Crystal & Space group & System & Method & Remark & Result \\
\hline
HfSiO4 & I41/amd & N on O's site next to N on O's site, charge -1, spin 1/2, about C1 symmetry, nucleus: N with 1 Si at 1.65 Å and 2 Hf at 2.03 to 2.19 Å, part of the defect, 2.74 Å from the atom with the most spin & PBEsol on HSE06 geometries & this charge is never the stable one & ¹⁴N isotropic hyperfine coupling constant 10.4 MHz; axial part b of the ¹⁴N hyperfine interaction (A∥ = a_iso + 2b) 10.8 MHz; ¹⁴N nuclear quadrupole coupling constant 1.80 MHz; site spin magnetisation (Voronoi-cell integration) 0.228 electrons \\
4H-silicon carbide & P6_3mc & Cl substitutional on C next to a C antisite on the Si site (ClC–CSi), 4H polytype, charge +2, spin 1/2, on the hexagonal site of Si and the quasi-cubic site of C, about Cs symmetry, nucleus: Si with 4 C at 1.90 to 1.98 Å, 3.2 Å from the atom with the most spin & PBEsol on HSE06 geometries & - & site spin magnetisation (Voronoi-cell integration) 0.040 electrons \\